Calculated properties

* LaMg3Ag2 (P6/mmm): r2SCAN mean atoms-in-molecules (AIM) charge on La 1.32 e, mean atoms-in-molecules (AIM) charge on Mg 1.14 e, mean atoms-in-molecules (AIM) charge on Ag -2.37 e
* SbOF3 (Cmcm): r2SCAN+rVV10 mean atoms-in-molecules (AIM) charge on Sb 3.37 e, mean atoms-in-molecules (AIM) charge on O -1.29 e, mean atoms-in-molecules (AIM) charge on F -0.70 e
* orthorhombic AmZnFrTe₃ (Cmcm): r2SCAN+rVV10 mean atoms-in-molecules (AIM) charge on Fr 0.79 e, mean atoms-in-molecules (AIM) charge on Zn 0.53 e, mean atoms-in-molecules (AIM) charge on Am 1.48 e, mean atoms-in-molecules (AIM) charge on Te -0.93 e
* monoclinic C₁₀H₁₃N₅OS (C2): r2SCAN+rVV10 mean atoms-in-molecules (AIM) charge on C 0.35 e, mean atoms-in-molecules (AIM) charge on H 0.17 e, mean atoms-in-molecules (AIM) charge on O -1.16 e, mean atoms-in-molecules (AIM) charge on N -0.90 e, mean atoms-in-molecules (AIM) charge on S -0.05 e
* CaPd3In6 (P21/m): r2SCAN mean atoms-in-molecules (AIM) charge on Ca 1.38 e, mean atoms-in-molecules (AIM) charge on Pd -0.95 e, mean atoms-in-molecules (AIM) charge on In 0.25 e
* tetragonal Au₃Mg₄Ge (P4/mmm): r2SCAN mean atoms-in-molecules (AIM) charge on Mg 1.61 e, mean atoms-in-molecules (AIM) charge on Au -1.68 e, mean atoms-in-molecules (AIM) charge on Ge -1.41 e
* tetragonal Sn₂RhBaGe (I4mm): r2SCAN mean atoms-in-molecules (AIM) charge on Ba 1.23 e, mean atoms-in-molecules (AIM) charge on Rh -0.97 e, mean atoms-in-molecules (AIM) charge on Sn 0.09 e, mean atoms-in-molecules (AIM) charge on Ge -0.45 e
* hexagonal CrBeDy₃S₇ (P6₃): r2SCAN mean atoms-in-molecules (AIM) charge on Dy 1.97 e, mean atoms-in-molecules (AIM) charge on Be 1.68 e, mean atoms-in-molecules (AIM) charge on Cr 1.35 e, mean atoms-in-molecules (AIM) charge on S -1.28 e
* Hf2AgGa3 (Cm): r2SCAN mean atoms-in-molecules (AIM) charge on Hf 1.39 e, mean atoms-in-molecules (AIM) charge on Ag -0.89 e, mean atoms-in-molecules (AIM) charge on Ga -0.63 e
* V3Rh5 (Amm2): r2SCAN mean atoms-in-molecules (AIM) charge on V 1.11 e, mean atoms-in-molecules (AIM) charge on Rh -0.67 e
* rhombohedral In₂ZnSr₄ (R3̄m): r2SCAN mean atoms-in-molecules (AIM) charge on Sr 1.25 e, mean atoms-in-molecules (AIM) charge on Zn -0.99 e, mean atoms-in-molecules (AIM) charge on In -2.00 e
* Zr2CoRu (P4/mmm): r2SCAN mean atoms-in-molecules (AIM) charge on Zr 1.45 e, mean atoms-in-molecules (AIM) charge on Co -1.11 e, mean atoms-in-molecules (AIM) charge on Ru -1.79 e
* orthorhombic Pb₂SrRaO₆ (Pmc2₁): r2SCAN mean atoms-in-molecules (AIM) charge on Ra 1.62 e, mean atoms-in-molecules (AIM) charge on Sr 1.65 e, mean atoms-in-molecules (AIM) charge on Pb 2.09 e, mean atoms-in-molecules (AIM) charge on O -1.24 e
* monoclinic C₈H₄N₂S₂ (P2₁/c): r2SCAN+rVV10 mean atoms-in-molecules (AIM) charge on C 0.20 e, mean atoms-in-molecules (AIM) charge on H 0.12 e, mean atoms-in-molecules (AIM) charge on N -1.28 e, mean atoms-in-molecules (AIM) charge on S 0.23 e
* monoclinic Ni₇V₅ (C2/m): r2SCAN mean atoms-in-molecules (AIM) charge on V 0.90 e, mean atoms-in-molecules (AIM) charge on Ni -0.64 e
* monoclinic AgGe₃Te₄ (Pm): r2SCAN+rVV10 mean atoms-in-molecules (AIM) charge on Ag 0.19 e, mean atoms-in-molecules (AIM) charge on Ge 0.40 e, mean atoms-in-molecules (AIM) charge on Te -0.35 e